formula, symmetry, functional, result, measured
Sr6Br7Cl5, Amm2, r2SCAN+rVV10, distance to the next valence band 0.15 eV, -
Fe5Ge3, C2/c, r2SCAN with spin–orbit coupling, magnetic anisotropy constant 0.21 MJ/m³; magnetic anisotropy energy 0.027 meV per magnetic atom; magnetic anisotropy field 0.38 T; magnetic hardness parameter 0.37; bound on the energy product 298 kJ/m³; spin magnetisation 1.37 T, "Fe5Ge3 (B8_2, P63/mmc): saturation moment per atom 1 μB (0 K); Fe5Ge3 (hexagonal, P63/mmc): magnetic anisotropy constant -0.5 MJ/m³ (298 K, K1)"